Calculated properties

Mg2MoO4 (P4122) | r2SCAN+U | formation energy per atom: -2.59 eV atom⁻¹
Rh2TaGa(3 3 1) slab (Fm-3m) | PBEsol | vacuum work function: 4.84 eV
Ba2NdAlO5 (P21) | DD-r2SCANH (remark: 4f levels left out) | calculated energy band gap: 6.61 eV
BaZr(BO3)2 (R-3c) | r²SCAN | calculated energy band gap: 4.86 eV
CuGa3As2Te2 (P-4m2) | a fit to the RPA's screening (on r2SCAN's bands) | range-separation parameter μ: 1.19 Å⁻¹
Mg7Pd2Ga2(0 0 1) slab (C2/m) | r²SCAN | E_surf: 1.00 J/m²
ScAl7N8 (Cm) | the Bethe-Salpeter equation for an X-ray absorption spectrum (on r2SCAN's bands) (remark: at one of N's 6 sites) | BSE absorption cross-section at the first N K-edge peak: 1.80 Mb
Mn4FeGe (C2/m), wavelength: 633, thickness: 10 | r²SCAN | b* color value (+ yellow, − blue): 4 | CIELAB chroma C*ab: 4 | solar absorption efficiency of a flat surface: 43 % | visible light transmittance of a film 10 nm thick: 22 % | photon-energy span of the hyperbolic band: 0.00 eV | 633 nm reflectivity contrast between light polarizations: 5 points
ScNi4Zn (F-43m) | r²SCAN | ρ: 7.67 g/cm³ | energy relative to competing phases: -32 meV/atom | atomization energy per atom: 4.38 eV atom⁻¹ | N(EF): 0.59 per eV per atom
CdInAsS(0 1 0) slab (Pca21) | r²SCAN | E_surf: 0.36 J/m²
petedunnite (CaZnSi2O6) | r²SCAN | optical dielectric constant: 3.06 | lowest zone-center optical phonon frequency: 107 cm-1 | highest Γ-point phonon frequency including LO–TO splitting: 1124 cm-1 | lowest IR-active phonon frequency: 120 cm-1 | static birefringence: 0.425
MgGe2Sb2 (Cmcm) | r2SCAN+rVV10 | G: 19 GPa | Young's modulus: 49 GPa
K3LiIrO4(1 1 -1) slab (C2/c) | r²SCAN | E_surf: 0.40 J/m²
Sr4CaO5 (C2/m), (101) surface | r²SCAN | E_surf: 0.64 J/m²
Zn5Te4Se (I-4) | r2SCAN+rVV10 | formation energy per atom: -0.58 eV atom⁻¹
Tb4CoAg (F-43m) | r2SCAN, for the best-conducting or the mean polarisation (remark: above a zero of ε1 at 0.47 eV that is too damped to count) | lowest plasmon energy (best-conducting or mean polarization): 12.52 eV
CdZnSn2As4 (I-4) | r2SCAN+rVV10 | r2SCAN phonon thermal conductivity in the a direction at 300 K from Boltzmann transport theory: 10.16 W m-1 K-1 | lattice contribution to the thermal conductivity along b at 300 K (Boltzmann transport, r2SCAN meta-GGA): 10.16 W m-1 K-1 | c-axis lattice thermal conductivity at 300 K from the Boltzmann transport equation with r2SCAN: 10.17 W m-1 K-1 | r2SCAN BTE mean free path Λ50 at 50% thermal conductivity accumulation at 300 K: 263.8 nm | Tr(κL)/3 of the isotopically pure material at 300 K (BTE, r2SCAN functional): 10.32 W m-1 K-1 | 4ph scattering rate Γ_4ph normalised by the total rate for heat-carrying modes at 300 K (BTE with r2SCAN force constants): 15.6 %
AgZnInSe3 (Cm) | AMSET without the carriers' screening of phonons (r2SCAN's bands fitted to HSE06's, with spin-orbit coupling) | n-type carrier mobility at 900 K computed with AMSET: 135 cm²/(V s) | AMSET thermopower at n = 10¹⁹ cm⁻³ and T = 900 K: -183 μV/K | μe (AMSET, 900 K, second-best axis): 134 cm²/(V s) | polar optical phonon scattering rate of electrons in the pure crystal at 900 K: 87.1 per ps | POP share of the total electron scattering rate at 900 K (pure crystal): 95 % | electrical conductivity at an electron concentration of 10¹⁹ cm⁻³ and 900 K (AMSET): 170 S/cm
PdSO4 (P42/m) | HSE06 | κph at 300 K along the most thermally conductive direction, from the BTE at the HSE06 level: 13.86 W m-1 K-1
Hf2Pt3Zn(01-12) slab (P-3m1) | r²SCAN | E_surf: 1.58 J/m²
Ca4YSe5 (I4/mmm) | r²SCAN | rms electron velocity at the Fermi level: 6.23 10⁵ m/s
Ag2Ga2Se3S (C2) | r2SCANh | ε(0): 9.5
Li10BaMg2(0 1 0) slab (Fmmm) | r²SCAN | E_surf: 0.46 J/m²
ZrSiO4 (I41/amd) | r²SCAN | r2SCAN phonon thermal conductivity in the a direction at 600 K from Boltzmann transport theory: 9.58 W m-1 K-1 | lattice contribution to the thermal conductivity along b at 600 K (Boltzmann transport, r2SCAN meta-GGA): 9.58 W m-1 K-1 | c-axis lattice thermal conductivity at 600 K from the Boltzmann transport equation with r2SCAN: 11.40 W m-1 K-1 | r2SCAN BTE mean free path Λ50 at 50% thermal conductivity accumulation at 600 K: 20.9 nm | Tr(κL)/3 of the isotopically pure material at 600 K (BTE, r2SCAN functional): 10.28 W m-1 K-1 | 4ph scattering rate Γ_4ph normalised by the total rate for heat-carrying modes at 600 K (BTE with r2SCAN force constants): 9.0 %